OH-terminated m-HfO₂(001) (7.6 bridging OH nm⁻²), Hf atom (in C9H24HfN3; bonded to 3 N, and to 3 O of the surface) of the adsorbed product of the step O-H* + Hf(NEtMe)4 → O-Hf(NEtMe)3* + HNEtMe, coverage = 0.95/nm2 by HSE06 ΔSCF on r2SCAN+rVV10 geometries (remark: its lab check passed, but had no case like this; its calibration, in a metal, may not carry over; the product may have lower forms; less sure for a transition metal in a compound) -> Hf 4f7/2 XPS binding energy referred to the vacuum level of the surface before adsorption and calibrated to a single measured peak 20.64 eV